Simulation summary

| Formula | Space group | System | Theory | Result |
|---|---|---|---|---|
| KCaCO3F(11-20) slab | #187 | film thickness 5.2 Å | GGA-PBE | average nearest-neighbor distance 1.799 Å; film thickness measured between the outermost atomic centers 4.483 Å; closest atom–atom distance 1.271 Å |
| orthorhombic molybdenum digermanide(100) slab | - | film thickness 12.6 Å | GGA-PBEsol | average nearest-neighbor distance 2.574 Å; film thickness measured between the outermost atomic centers 11.62 Å; closest atom–atom distance 2.535 Å |
| hexagonal close-packed lutetium(0001) slab | - | film thickness 13.4 Å | GGA-PBEsol | average nearest-neighbor distance 3.310 Å; film thickness measured between the outermost atomic centers 10.65 Å; closest atom–atom distance 3.300 Å |
| trirutile zinc antimonate(100) slab | - | film thickness 9.4 Å | GGA-PBEsol | average nearest-neighbor distance 1.972 Å; film thickness measured between the outermost atomic centers 9.290 Å; closest atom–atom distance 1.895 Å |
| MnCoGe(11-20) slab | #194 | film thickness 4.0 Å | GGA-PBEsol | average nearest-neighbor distance 2.438 Å; film thickness measured between the outermost atomic centers 2.402 Å; closest atom–atom distance 2.417 Å |
| TaNbCN(11-20) slab | #160 | film thickness 6.3 Å | GGA-PBEsol | average nearest-neighbor distance 2.087 Å; film thickness measured between the outermost atomic centers 4.758 Å; closest atom–atom distance 2.025 Å |
| LaYO2I2 | #74 | two-dimensional (2D) nanosheet, 1 ML | PBE+D3(BJ) | average nearest-neighbor distance 2.647 Å; thickness between the outermost atoms 6.161 Å; a-axis lattice constant 5.687 Å; lattice parameter b 5.700 Å |
| NbCo3 | P63/mmc | (0001) surface, 8.3 Å film | GGA-PBE | average nearest-neighbor distance 2.477 Å; film thickness measured between the outermost atomic centers 6.129 Å; closest atom–atom distance 2.444 Å |
| ThCr2Si2-type BaRh2As2 | I4/mmm | (101) surface, 7.7 Å film | r²SCAN | average nearest-neighbor distance 2.572 Å; film thickness measured between the outermost atomic centers 6.634 Å; closest atom–atom distance 2.352 Å |
| TaWMo | Fmm2 | (010) surface, 6.9 Å film | GGA-PBE | average nearest-neighbor distance 2.734 Å; film thickness measured between the outermost atomic centers 4.685 Å; closest atom–atom distance 2.704 Å |
| Co | Fm-3m | (111) surface, 8.0 Å film | GGA-PBEsol | average nearest-neighbor distance 2.395 Å; film thickness measured between the outermost atomic centers 5.923 Å; closest atom–atom distance 2.395 Å |
| Ru2Ir(0001) slab | #164 | film thickness 13.2 Å | GGA-PBEsol | average nearest-neighbor distance 2.635 Å; film thickness measured between the outermost atomic centers 10.84 Å; closest atom–atom distance 2.631 Å |
| WMoSe4 | Cm | sheet, 1 layer | r²SCAN+D3(BJ) | average nearest-neighbor distance 2.528 Å; thickness between the outermost atoms 3.326 Å; a-axis lattice constant 3.304 Å; lattice parameter b 5.724 Å |
| TiS | P-6m2 | (11-20) surface, 6.5 Å film | GGA-PBE | average nearest-neighbor distance 2.413 Å; film thickness measured between the outermost atomic centers 5.307 Å; closest atom–atom distance 2.387 Å |
| MgSnSb2(11-20) slab | #160 | film thickness 9.3 Å | GGA-PBEsol | average nearest-neighbor distance 2.767 Å; film thickness measured between the outermost atomic centers 8.122 Å; closest atom–atom distance 2.705 Å |
| WMoN2(11-20) slab | #194 | film thickness 4.2 Å | DFT-LDA | average nearest-neighbor distance 2.061 Å; film thickness measured between the outermost atomic centers 2.683 Å; closest atom–atom distance 2.042 Å |